First-principles data

crystal & symmetry & theory & computed bandgap [eV] \\
\hline
orthorhombic KVO₂(SO₄) & No. 19 & HSE06 & 3.27 \\